DFT results

Cd5Sn [R32], neutral Cd vacancy (next to 10 Cd and 2 Sn), 24-atom cell, Sn-rich
functional: MACE-MPA-0 (machine-learned potential)
formation energy E_f: 0.22 eV

SrPd2AsP [I4mm, No. 107], neutral Sr self-interstitial, 25-atom supercell, referenced to the pure elements
functional: r2SCAN
formation energy E_f: 3.27 eV

ordered WS1.5Te0.5 [P3m1, No. 156], neutral W self-interstitial, 24-atom supercell, referenced to the pure elements
functional: PET-OMat-S+D3(BJ) (machine-learned potential)
formation energy E_f: 3.81 eV

rocksalt InN [Fm-3m, No. 225], neutral H interstitial, 32-atom supercell, In-rich conditions
functional: PBE
remark: doubtful: it includes the strain energy of another functional's geometry
formation energy E_f: 1.32 eV

Al2NP [P3m1, No. 156], neutral P vacancy, 36-atom supercell, referenced to the pure elements
functional: PBE+D4
remark: doubtful: it includes the strain energy of another functional's geometry
formation energy E_f: 1.67 eV

TaWSi4 [Cmmm, No. 65], neutral Si vacancy (next to 5 Si, 3 Ta and 2 W), 36-atom supercell, referenced to the pure elements
functional: PET-OMAD-S (machine-learned potential)
formation energy E_f: 2.68 eV

HfWO5 [Pmma, No. 51], neutral Hf on the W site, 28-atom supercell, referenced to the pure elements
functional: vdW-DF2
remark: doubtful: it includes the strain energy of another functional's geometry
formation energy E_f: -0.08 eV

SbNiO3 [R3, No. 146], neutral Sb on the Ni site (site 1 of 2), 40-atom supercell, referenced to the pure elements
functional: RPBE
remark: doubtful: it includes the strain energy of another functional's geometry
formation energy E_f: 3.84 eV

C15 ZrFe2 [Fd-3m], neutral Fe vacancy, 24-atom cell, Fe-rich
functional: PET-OMat-S (machine-learned potential)
formation energy E_f: 2.59 eV

BC2N [Pmm2], neutral B-on-C antisite (next to 2 C and 2 N), 32-atom cell, from the pure elements
functional: PET-OMat-S (machine-learned potential)
formation energy E_f: -1.01 eV

zincblende GaAs [F-43m, No. 216], neutral Ga vacancy, 32-atom supercell, As-rich conditions
functional: LDA
remark: doubtful
formation energy E_f: 2.76 eV

NiCu2Al4 [R3m, No. 160], neutral Ni on the Al site (site 3 of 4), 28-atom supercell, referenced to the pure elements
functional: r2SCAN
remark: doubtful: it includes the strain energy of another functional's geometry
formation energy E_f: -0.60 eV